Simulation summary

At the optB88-vdW//rev-vdW-DF2 level, the reaction Mo((CH3)3CN)Cl2* → Mo((CH3)3CN)Cl* + Cl* on Mo(110) (remark: the same calculation in rev-vdW-DF2 missed its lab check; a bond is so stretched that an adsorbate may be little more than its pieces; no saddle, as the path falls straight to the products; the top lies below the separated reactants or products) shows an energy barrier of the proposed pathway from the adsorbed reactant of -0.07 eV.
According to optB88-vdW//rev-vdW-DF2, the breakup of surface-bound IrH(PF3)4 into adsorbed IrH(PF3)3 and PF3 fragments on the (111) face of iridium already carrying 5.6 CO per square nanometer (1.61 nm² surface supercell) (remark: the same calculation in rev-vdW-DF2 missed its lab check on clean surfaces' barriers; an adsorbed state may be short-lived; no saddle was found on the path) has an energy barrier of the proposed pathway from the adsorbed reactant of 0.92 eV.
At the RPBE//rev-vdW-DF2 level, the surface reaction Al(CH3)2Cl(a) → Al(CH3)Cl(a) + CH3(a) on Al-terminated Al3Ta(110) with Ta preadsorbed at 17.9 atoms nm⁻² (1.4 nm² surface supercell) (remark: a bond is so stretched that an adsorbate may be little more than its pieces; an adsorbed state may be short-lived; it may split as it lands; no saddle, as the path falls straight to the products; further bonds break past the saddle) shows an energy barrier of the proposed pathway from the adsorbed reactant of 0.04 eV.
According to r2SCAN+rVV10//rev-vdW-DF2, the reaction AlH3(N(CH3)3)* → AlH2(N(CH3)3)* + H* on Al-terminated γ-TiAl(110) precovered with 8.8 Cl per nm² (1.37 nm² surface supercell) (remark: the same calculation in rev-vdW-DF2 missed its lab check on clean surfaces' barriers; the surface itself rearranges; the layer rearranges into a lower form than its reference; an adsorbed state may be short-lived; it may split as it lands; the layer has a lower arrangement that the search missed; counts from the reactant's rearranged layer; the search may have missed a lower arrangement of the layer; may include a further rebuilding of the surface; the layer is metastable; no saddle, as the path falls straight to the products; the slab's lower magnetic state isn't used) has an energy barrier of the proposed pathway from the adsorbed reactant of 0.21 eV.
According to r2SCAN+rVV10//rev-vdW-DF2, the reaction AlH3(N(CH3)3)* → AlH2(N(CH3)3)* + H* on Al/Sc-terminated Al3Sc(111) precovered with 3.0 (Cp) per nm² (2.03 nm² surface supercell) (remark: the same calculation in rev-vdW-DF2 missed its lab check on clean surfaces' barriers; the surface itself rearranges; may include a further rebuilding of the surface; no saddle, as the path falls straight to the products) has an energy barrier of the proposed pathway from the adsorbed reactant of 0.02 eV and an apparent activation energy along the proposed path, relative to the reactant in the gas phase of -1.26 eV.
According to r2SCAN+rVV10//rev-vdW-DF2, BHF2* dissociation to BF2* + H* at the (100) surface of rhodium (remark: the same calculation in rev-vdW-DF2 missed its lab check; no saddle was found on the path) has an energy barrier of the proposed pathway from the adsorbed reactant of 0.00 eV and an apparent activation energy along the proposed path, relative to the reactant in the gas phase of -0.14 eV.
At the rev-vdW-DF2 level, Mo(PF3)4* → Mo(PF3)3* + PF3* on the Mo/Si-terminated tetragonal MoSi2(110) surface (remark: this method missed its lab check; an earlier saddle may be higher; no saddle was found on the path) shows an energy barrier of the proposed pathway from the adsorbed reactant of 0.32 eV.
According to r2SCAN+rVV10//rev-vdW-DF2, the decomposition of Si3H8* to SiH3SiH2SiH2* + H* over silicon-terminated NbSi2(10-12) with preadsorbed iodine (5.2 atoms/nm²) (1.53 nm² surface supercell) (remark: the same calculation in rev-vdW-DF2 missed its lab check on clean surfaces' barriers; an adsorbed state may be short-lived; the surface itself rearranges; the layer rearranges into a higher form than its reference, and a lower one may exist; no saddle, as the path falls straight to the products) has an energy barrier of the proposed pathway from the adsorbed reactant of 0.06 eV.
According to optB88-vdW//rev-vdW-DF2, the reaction Al(iPr-amd)(CH3)2* → Al(iPr-amd)(CH3)* + CH3* on Al/Cu-terminated θ-CuAl2(101) (iPr-amd: N,N'-diisopropylacetamidinate) (remark: the same calculation in rev-vdW-DF2 missed its lab check; an earlier saddle may be higher; no saddle was found on the path) has an energy barrier of the proposed pathway from the adsorbed reactant of 0.34 eV and an apparent activation energy along the proposed path, relative to the reactant in the gas phase of -0.81 eV.
According to rev-vdW-DF2, the reaction Ru(acac)3* → Ru(acac)2* + acac* on Al-terminated RuAl(100) precovered with 1.9 CH3CH(CH2)CH3 per nm² (1.61 nm² cell, acac: acetylacetonate) (remark: this method missed its lab check on clean surfaces' barriers; a lower path may have been missed; no saddle, and the path may rise further) has an energy barrier of the proposed pathway from the adsorbed reactant of 0.88 eV.
At the rev-vdW-DF2 level, the reaction Zr(CH3O)(MeCp)2(CH2)* → Zr(CH3O)(MeCp)2* + CH2* on Al-terminated D023-ZrAl3(110) (remark: this method missed its lab check; no saddle, and the path may rise further) shows an energy barrier of the proposed pathway from the adsorbed reactant of 1.15 eV.
At the r2SCAN+rVV10//rev-vdW-DF2 level, the elementary step SiClI* → SiI* + Cl* at the Si/Ti-terminated (0001) surface of Ti5Si3 (remark: the same calculation in rev-vdW-DF2 missed its lab check; run without spin, with rev-vdW-DF2's change with spin added; the program warned about an electronic state; no saddle, and the path may rise further) shows an energy barrier of the proposed pathway from the adsorbed reactant of 0.29 eV.